1. CaPdRuGe2 in I-4m2, neutral native germanium interstitial (Ge_{i}), 25-atom host supercell, chemical potentials taken from the elemental phases: r2SCAN meta-GGA ΔE_f 3.65 eV